Simulation summary

crystal; symmetry; functional; calculated absorption edge offset above Eg [eV]; direct absorption onset at α = 10 μm⁻¹ [eV]; direct-transition absorption coefficient α(589 nm) [per μm]; ideal PCE at 0.5 μm absorber thickness (direct transitions only) [%]
Rb5AuPoO2; P4/mmm; r2SCAN shifted to the HSE06 gap+SOC; 0.47; 3.06; 0.00; 9.4
lanthanum bromide La2Br5; #11; r2SCAN+rVV10 shifted to the HSE06 gap; 0.18; 1.50; 6.7; 26.3